Computed values

Formula & Symmetry & System & Functional & Remark & Result \\
\hline
hydroxylated ($\bar{1}$11) surface of monoclinic ZrO$_{2}$ with 4.5 bridging OH groups per nm² & - & surface O atom (bonded to 3 Zr, and to B of the adsorbate; 0.8 Å below the adsorbate-free surface's top heavy atom) beside reacted B2H6 (rearranged), 0.75 nm⁻² coverage & r2SCAN on r2SCAN+rVV10 geometries & other products may be lower & initial-state Bader charge of O (no core hole) -1.50 e; atoms-in-molecules (AIM) charge on O with the core vacancy present and its charge counted -0.90 e \\
AlHCp adsorbed on Al/Ni-terminated NiAl(110) & - & - & rev-vdW-DF2 & some starts fell apart, so it may be short-lived & minimum adsorbate–surface Al–Ni distance 2.45 Å; shortest bond from adsorbate Al to surface Al 2.67 Å; minimum adsorbate–surface H–Al distance 1.71 Å; maximum Al-C bond length within the adsorbate 2.50 Å; longest C-C bond length in the adsorbate 1.44 Å; aluminum–hydrogen bond length in the adsorbate 1.84 Å \\
surface reaction W(CH$_{3}$)$_{3}$(CH)_ads → W(CH$_{3}$)$_{2}$(CH)_ads + CH$_{3}$_ads over W(110) & - & - & r2SCAN+rVV10//rev-vdW-DF2 & this method puts whole depositions too far uphill & ΔE of reaction with adsorbates at infinite separation -0.81 eV \\
ZnInGaO4 & R3m & ordered model, (3 Ga + 1 Zn)-coordinated O site & hybrid DFT (HSE06) & - & on-site force constant of O along the softest direction 7.2 eV/Å²; intermediate principal value of the onsite force-constant tensor Φ$_{ii}$ of the oxygen atom 18.6 eV/Å²; on-site force constant of O along the stiffest direction 18.6 eV/Å² \\
a 3-layer stack of WSi2N4 in AbBcBbA CaAbAaC AbBcBbA stacking & - & sites lettered from the bottom, anions in capitals & DFT (LDA) & not checked against measurements & unit-cell parameter frozen at the single-layer value 2.885 Å; electrostatic potential jump from the vacuum below to the vacuum above 0.0 mV; P_2D (out of plane, positive upward) 0.000 pC/m \\
Ta(NMe2)5 adsorbed on bare cubic TaN(100), distorted & - & molecular adsorption, coverage 0.65 nm⁻² & r2SCAN+rVV10 & partly dissociated, with a bond stretched by over 18%; the thin slab distorts; the surface is metastable, as it has a lower form & net charge of the adsorbed species by Bader partitioning -0.30 e; ΔΦ -0.68 eV \\
antipolar orthorhombic Pbca HfO$_{2}$ with a barium cation fraction of 6.25% and a compensating oxygen-vacancy concentration of 3.12% of O sites & - & zero stress, one Hf$_{30}$Ba$_{2}$O$_{62}$ special quasirandom structure (SQS) & r2SCAN+rVV10 & not checked against measurements & shortest edge length of the pseudo-cubic unit cell 4.987 Å; length of the middle pseudocubic axis 5.111 Å; pseudocubic long-axis length 5.267 Å \\
B2 RuSi & - & single-crystalline, specularity parameter p = 0, average over crystal orientations & r2SCAN + spin-orbit coupling + a Boltzmann size-effect model & not checked against measurements; its bulk resistivity comes from a calculation that missed its lab check & resistivity at 295 K for a film thickness of 5 nm 19.3 μΩ cm; resistivity at 295 K for a film thickness of 10 nm 12.7 μΩ cm; resistivity at 295 K for a film thickness of 20 nm 8.97 μΩ cm; resistivity at 295 K for a film thickness of 50 nm 6.38 μΩ cm \\
single gas-phase pair of neutral F and Sb atoms & - & zero of energy at infinitely separated atoms, lowest electronic state obtained & scalar-relativistic LDA & not checked against measurements & interaction energy ΔE$_{int}$ at 0.5 Å 907.5 eV; interaction energy ΔE$_{int}$ at 0.6 Å 507.9 eV; interaction energy ΔE$_{int}$ at 0.7 Å 301.1 eV; interaction energy ΔE$_{int}$ at 0.8 Å 187.7 eV; interaction energy ΔE$_{int}$ at 0.9 Å 119.0 eV; interaction energy ΔE$_{int}$ at 1 Å 71.65 eV \\
wurtzite AlN alloyed with Be and Ti at 25% and 25% of the cation sites, respectively & - & zero stress, one Al$_{24}$Be$_{12}$Ti$_{12}$N$_{48}$ special quasirandom structure (SQS) & r2SCAN+rVV10 & - & Bader charge of Al (average) 2.50 e; Bader charge of Be (average) 1.73 e; Bader charge of Ti (average) 2.04 e; Bader charge of N (average) -2.19 e \\
gas-phase reaction LiBr → Li + Br & - & - & a collision-limit estimate on r2SCAN-D4//PBE0-D3(BJ) & not checked against measurements & log10(k∞,max/s⁻¹) at 200 °C -30.0; log10(k∞,max/s⁻¹) at 300 °C -22.2; log10(k∞,max/s⁻¹) at 400 °C -16.7 \\
aqueous cleavage of the Si-F bond of Si(OSiH3)3-F (a cluster model of fluorinated SiO2) by NH3 & - & plus 3 explicit H2O, etchant conc. 1 M, proceeding associatively & PBE0-D3(BJ)/SMD//B3LYP-D4 & this method missed its lab check & effective activation Gibbs energy at 25 °C (maximum rise above the lowest preceding minimum, reactants included) 91.6 kJ mol⁻¹; log10 of the per-bond transition state theory rate in s⁻¹ at 25 °C in 1 M etchant -3.3 \\